DFT results

L12 YPt3 (100) (top layer half a layer of Pt, then YPt) was studied in r2SCAN, where its WF equals 4.72 eV.